[r²SCAN] wurtzite AlN, nearest-neighbor H_i–Ga_Al pair, net charge -1 e: Bader charge of one Al atom 3.0 Å from the defect center = 2.42 e, Bader charge of one N atom 3.0 Å from the defect center = -2.23 e, Bader charge of one Al atom 3.1 Å from the defect center = 2.41 e, average Bader charge of 2 N atoms 3.3 Å from the defect center = -2.40 e, Bader charge of one Al atom 3.8 Å from the defect center = 2.41 e
[r²SCAN] alpha-Al2O3, nearest-neighbor Vac_O–N_O pair, charge +3, atom: Al with 3 O at 1.75 to 1.76 Å and 1 N at 1.80 Å, 1.8 Å from the defect: ground-state Bader charge of Al = 2.46 e, Δq_Bader(Al) relative to the pristine bulk = -0.05 e
[r2SCAN on r2SCAN+rVV10 geometries] clean NiAl(110), surface Al atom (bonded to 6 Ni and 2 Al, and to Cl of the adsorbate; 0.2 Å above the adsorbate-free surface's top heavy atom; one of 2 alike) beside intact adsorbed GaCl3, adsorbed at a surface density of 1.08 × 10¹⁴ per cm² (remark: at best metastable, as a reacted form is lower): ground-state Bader charge of Al = 1.75 e, Al Bader charge (core-hole state, incl. hole charge) = 0.34 e
[r2SCAN on r2SCAN+rVV10 geometries] amorphous SiO2 with 4.1 OH groups/nm², Al atom (in AlCl; bonded to Cl, and to 3 O of the surface) of the adsorbed product of the step O-H* + O-AlMeCl* → (O)2AlCl* + CH4 (earlier: AlMe2Cl monomer binds at O-H and loses Me as CH4), adsorbed at a surface density of 0.69 × 10¹⁴ per cm² (remark: one small patch, and a learned potential made the glass; the surface is metastable, as it has a lower form; the product may have lower forms): ground-state Bader charge of Al = 2.47 e, Al Bader charge (core-hole state, incl. hole charge) = 2.85 e, Bader electrons gained by the adsorbate upon core-hole creation (overestimates the charge transfer) = 0.39
[r2SCAN on r2SCAN+rVV10 geometries] clean RuAl(110), Al atom (bonded to 3 Cl, and to 2 Ru and Al of the surface) of intact adsorbed AlCl3, adsorbed at a surface density of 1.00 × 10¹⁴ per cm² (remark: at best metastable, as a reacted form is lower): ground-state Bader charge of Al = 2.12 e, Al Bader charge (core-hole state, incl. hole charge) = 1.58 e, Bader electrons gained by the adsorbate upon core-hole creation (overestimates the charge transfer) = 1.26
[r²SCAN] single Al impurity atom in a borosilicate glass of composition four B to 15 Si, total charge 0, sample mean over the set of cells (remark: the glass is a bond-switching model): Bader atomic charge of Al at the TS of the hop = 1.31 e, total magnetisation at the diffusion saddle point = 1 Bohr magnetons, nearest-neighbor distance of Al at the transition state of migration = 1.83 Å, E_strain(TS) of the amorphous host, migration = 5.90 eV
[r2SCAN on r2SCAN+rVV10 geometries] bare Al(111) slab, surface Al atom (bonded to 9 Al, and to Cl of the adsorbate; 0.1 Å above the adsorbate-free surface's top heavy atom; one of 2 alike) beside intact adsorbed BCl3, adsorbed at a surface density of 0.91 × 10¹⁴ per cm²: ground-state Bader charge of Al = 0.39 e, Al Bader charge (core-hole state, incl. hole charge) = -0.87 e
[r²SCAN] TiTaN2 [I41/amd], Al_Ta defect, alloy with an ordered atomic arrangement: partial charge on aluminum from Bader analysis = 2.54 e, magnetic moment on the Al atom = 0.0 Bohr magnetons, V_rel = -3.9 Å3, nearest Al–N separation = 1.98 Å
[r²SCAN] an extra Al atom in amorphous Ti38B25N37, relaxed from the largest voids, mean over sites (remark: a learned potential made the glass): net Bader charge on Al at the saddle point of the lowest-barrier jump = 1.91 e, Bader atomic volume of Al at the saddle point of the lowest-barrier jump = 7.2 Å3, magnetic moment of Al at the saddle point of the jump with the lowest migration barrier = 0.0 Bohr magnetons, closest-atom distance from Al at the transition state of the lowest-barrier diffusion hop = 1.86 Å
[r2SCAN+rVV10] single Al atom on free-standing pristine h-BN monolayer, as adsorbed: Bader partial charge of aluminum = 0.11 e, Hirshfeld atomic spin moment, Al = 0.75 Bohr magnetons, total magnetization = 1 Bohr magnetons, closest Al–N distance = 2.67 Å, closest Al–B distance = 3.00 Å
[r²SCAN] added Al atom in borophosphosilicate glass, 3 B + 2 P per 14 Si, charge state +1, ground-state site in each structural model, averaged over models (remark: the glass is a bond-switching model): Bader partial charge of aluminum = 2.60 e, total magnetization = 0 Bohr magnetons
[r2SCAN on r2SCAN+rVV10 geometries] hydroxylated monoclinic HfO2 (-111) facet with 2.3 terminal OH and 2.3 μ-OH groups per nm², Al atom (bonded to 3 C, and to 2 O of the surface) of intact adsorbed AlMe3, adsorbed at a surface density of 0.76 × 10¹⁴ per cm²: ground-state Bader charge of Al = 2.39 e, Al Bader charge (core-hole state, incl. hole charge) = 2.52 e, Bader electrons gained by the adsorbate upon core-hole creation (overestimates the charge transfer) = 0.30